First-principles data

WC run on BBrMg2N2 [C2/c] finished: volume = 15.4 Å³ per atom
PBEsol run on HgBe3S2Te2 [Cm] finished: volume = 20.7 Å³ per atom